LDA run on hexagonal wurtzite GaN having Zn on 18.8% of its cation sites and compensating vacancies on 6.25% of its N sites, zero stress, single Ga₃₉Zn₉N₄₅ SQS, lowest-energy unconstrained switching path found, 48 f.u. reversed (remark: not checked against measurements) finished: ferroelectric switching barrier = 97.4 meV per formula unit
HSE06 on r²SCAN+rVV10 geometries run on polar orthorhombic (Pca21) ZrO₂ with Al on 6.25% of the cation sites and compensating vacancies on 1.56% of the O sites, (111) film under +2% biaxial strain, one quasirandom Zr₃₀Al₂O₆₃ supercell, lowest of the unconstrained polarization-reversal paths found, 32 f.u. reversed (remark: not checked against measurements; the polar phase is strongly distorted) finished: ferroelectric switching barrier = 67.0 meV per formula unit
LDA run on wurtzite AlN alloyed with Hf at 8.33% of the metal sites and C at 8.33% of the non-metal sites, cell relaxed to zero stress, single Al₄₄Hf₄C₄N₄₄ SQS, all units switched together via the layered hexagonal phase (remark: not checked against measurements) finished: ferroelectric switching barrier = 157.4 meV per formula unit, energy of the switched state referenced to the as-built state, dopants staying on the same sites = 18.4 meV per formula unit, Ps = ΔP/2 along the c axis = 124.1 μC/cm2
r²SCAN+rVV10 run on wurtzite GaN with Mg on 16.7% of the cation sites and Si on 16.7% of the cation sites, stress-free, one quasi-random Ga32Mg8Si8N48 cell, uniform polarization reversal through the layered hexagonal structure (remark: not checked against measurements) finished: ferroelectric switching barrier = 424.6 meV per formula unit, energy of the switched state referenced to the as-built state, dopants staying on the same sites = 3.1 meV per formula unit, Ps = ΔP/2 along the c axis = 134.5 μC/cm2
r²SCAN+rVV10 run on wurtzite AlN with Lu on 33.3% of the cation sites, (0001) film at +2% biaxial strain, one quasi-random Al32Lu16N48 cell, lowest unconstrained path found for polarization reversal in 48 formula units (remark: not checked against measurements) finished: ferroelectric switching barrier = 47.7 meV per formula unit
PBEsol run on polar orthorhombic (Pca21) Hf0.5Zr0.5O2 with Sc on 6.25% of the cation sites and compensating vacancies on 1.56% of the O sites, (001) film at -3% biaxial strain, one quasi-random Hf15Zr15Sc2O63 cell, uniform polarization reversal with the polar and spacer layers swapping roles (remark: not checked against measurements) finished: ferroelectric switching barrier = 54.4 meV per formula unit, energy of the switched state referenced to the as-built state, dopants staying on the same sites = 20.8 meV per formula unit, Ps = ΔP/2 along the c axis = 58.8 μC/cm2
PBEsol run on polar o-phase of HfO₂ (Pca2₁), (001) film, -1% biaxial strain, homogeneous switching via Pbcm with O crossing the cation planes (remark: not checked against measurements) finished: ferroelectric switching barrier = 172.0 meV per formula unit, Ps = ΔP/2 along the c axis = 67.2 μC/cm2
HSE06 on r²SCAN+rVV10 geometries run on ZrO₂:Ce in the polar orthorhombic phase at 12.5% cation substitution, the dopants filling adjacent (100) cation planes in turn, stress-free Zr₂₈Ce₄O₆₄ supercell, uniform polarization switching with interchange of the polar and nonpolar layers (remark: not checked against measurements) finished: ferroelectric switching barrier = 24.3 meV per formula unit
r²SCAN+rVV10 run on Sc-doped polar orthorhombic (Pca2_1) HfO₂ with Sc on 6.25% of cation sites, compensating vacancies on 1.56% and uncompensated vacancies on 1.56% of the O sites, at zero stress, one Hf₃₀Sc₂O₆₂ SQS realization, spatially uniform switching, roles of polar and spacer layers exchanged (remark: not checked against measurements; another path to the same state is lower) finished: ferroelectric switching barrier = 106.9 meV per formula unit
HSE06 on r²SCAN+rVV10 geometries run on polar orthorhombic (Pca21) Hf0.5Zr0.5O2 with Ta on 3.12% of the cation sites and N on 1.56% of the anion sites, stress-free, one quasi-random Zr16Hf15TaO63N cell, uniform polarization reversal with oxygen crossing the cation planes, through Pbcm (remark: not checked against measurements) finished: ferroelectric switching barrier = 177.3 meV per formula unit
PBEsol run on polar orthorhombic (Pca21) HfO2 with Al on 6.25% of the cation sites and compensating vacancies on 1.56% of the O sites, (111) film at -2% biaxial strain, one quasi-random Hf30Al2O63 cell, uniform polarization reversal with oxygen crossing the cation planes, through Pbcm (remark: not checked against measurements; the polar phase is strongly distorted) finished: ferroelectric switching barrier = 138.0 meV per formula unit, energy of the switched state referenced to the as-built state, dopants staying on the same sites = 10.1 meV per formula unit, Ps = ΔP/2 along the c axis = 76.6 μC/cm2
r2SCAN run on polar ZrO₂ (Pca2_1, No. 29) with 12.5% Y occupancy of the cation positions, the dopants grouped on adjoining sites and 3.12% of the O positions left empty to compensate, polarization flipped uniformly in a stress-free Zr₂₈Y₄O₆₂ cell, Pbcm route with oxygen moving to the other side of the cation planes (remark: not checked against measurements; the polar phase is strongly distorted) finished: ferroelectric switching barrier = 167.0 meV per formula unit, energy of the switched state referenced to the as-built state, dopants staying on the same sites = 11.7 meV per formula unit, Ps = ΔP/2 along the c axis = 73.7 μC/cm2
r²SCAN+rVV10 run on polar orthorhombic (Pca21) ZrO₂ with Gd on 3.12% of the cation sites and F on 1.56% of the anion sites, at zero stress, one Zr₃₁GdO₆₃F SQS realization, spatially uniform switching, roles of polar and spacer layers exchanged (remark: not checked against measurements) finished: ferroelectric switching barrier = 47.5 meV per formula unit, energy of the switched state referenced to the as-built state, dopants staying on the same sites = 15.3 meV per formula unit, Ps = ΔP/2 along the c axis = 52.2 μC/cm2
r2SCAN run on polar orthorhombic (Pca21) ZrO₂ with Ge on 6.25% of the cation sites, film orientation (111), biaxial strain 0%, one Zr₃₀Ge₂O₆₄ SQS, switching path: uniform, via tetragonal (remark: not checked against measurements) finished: ferroelectric switching barrier = 17.6 meV per formula unit, energy of the switched state referenced to the as-built state, dopants staying on the same sites = 10.0 meV per formula unit, Ps = ΔP/2 along the c axis = 40.6 μC/cm2
PBEsol run on polar orthorhombic (Pca21) HfO₂ with La on 12.5% of the cation sites and F on 6.25% of the anion sites, zero stress, single Hf₂₈La₄O₆₀F₄ SQS, lowest-energy unconstrained switching path found, 32 f.u. reversed (remark: not checked against measurements) finished: ferroelectric switching barrier = 48.2 meV per formula unit
HSE06 on r²SCAN+rVV10 geometries run on polar orthorhombic (Pca21) ZrO₂ with Ti on 6.25% of the cation sites, biaxially strained (+1%) (111) film, single Zr₃₀Ti₂O₆₄ SQS, coherent polarization reversal by exchange of the polar and nonpolar spacer layers (remark: not checked against measurements) finished: ferroelectric switching barrier = 29.1 meV per formula unit
PBEsol run on wurtzite-type AlN with zinc substituted on 12.5% and zirconium on 12.5% of the cation sites, cell relaxed to zero stress, single Al₃₆Zn₆Zr₆N₄₈ SQS, all units switched together via the layered hexagonal phase (remark: not checked against measurements) finished: ferroelectric switching barrier = 137.3 meV per formula unit, energy of the switched state referenced to the as-built state, dopants staying on the same sites = -7.6 meV per formula unit, Ps = ΔP/2 along the c axis = 119.5 μC/cm2
PBEsol run on wurtzite GaN with Sc on 25% of the cation sites, (0001) film at -2% biaxial strain, one quasi-random Ga36Sc12N48 cell, uniform polarization reversal through the layered hexagonal structure (remark: not checked against measurements) finished: ferroelectric switching barrier = 482.2 meV per formula unit, energy of the switched state referenced to the as-built state, dopants staying on the same sites = 1.3 meV per formula unit
r²SCAN+rVV10 run on wurtzite-type AlN with lithium substituted on 4.17% and titanium on 8.33% of the cation sites, zero stress, single Al₄₂Ti₄Li₂N₄₈ SQS, lowest-energy unconstrained switching path found, 48 f.u. reversed (remark: not checked against measurements) finished: ferroelectric switching barrier = 69.6 meV per formula unit
LDA run on Y,Si-codoped polar orthorhombic (Pca2_1) ZrO₂ with Y on 6.25% and Si on 3.12% of the cation sites and compensating vacancies on 1.56% of the O sites, zero stress, single Zr₂₉Y₂SiO₆₃ SQS, lowest-energy unconstrained switching path found, 32 f.u. reversed (remark: not checked against measurements; its saddle is one of uniform reversal) finished: ferroelectric switching barrier = 32.8 meV per formula unit
r2SCAN run on Mg-doped wurtzite ZnO with Mg on 66.7% of cation sites, film orientation (0001), biaxial strain -1%, one Mg₃₂Zn₁₆O₄₈ SQS, switching path: uniform, via layered hexagonal (remark: not checked against measurements) finished: ferroelectric switching barrier = 206.9 meV per formula unit, energy of the switched state referenced to the as-built state, dopants staying on the same sites = -0.2 meV per formula unit
r2SCAN run on polar orthorhombic (Pca21) HfO₂ with Mg on 3.12% of the cation sites and compensating vacancies on 1.56% of the O sites, biaxially strained (-1%) (111) film, single Hf₃₁MgO₆₃ SQS, coherent polarization reversal by exchange of the polar and nonpolar spacer layers (remark: not checked against measurements; another path to the same state is lower) finished: ferroelectric switching barrier = 67.3 meV per formula unit
r²SCAN+rVV10 run on P6_3mc AlN, (0001) layer, +1% biaxial strain, lowest polarization-inversion path found with no constraint on the path, 48 formula units (remark: not checked against measurements) finished: ferroelectric switching barrier = 91.8 meV per formula unit
PBEsol run on polar orthorhombic (Pca2_1) HfO₂, W on 6.25% of cation sites, compensating cation vacancies on 3.12% of cation sites, zero stress, single Hf₂₉W₂O₆₄ SQS, lowest-energy unconstrained switching path found, 32 f.u. reversed (remark: not checked against measurements) finished: ferroelectric switching barrier = 46.5 meV per formula unit